[MACE-MPA-0 (machine-learned potential)] ScAlTa₂O₈ in P2/m: formation enthalpy = -3.19 eV per atom